Calculated properties

[r2SCAN] NiV2O6 [C2/c], neutral vacant vanadium site (Va_V), 36-atom host supercell, chemical potentials taken from the elemental phases: defect formation energy = 13.57 eV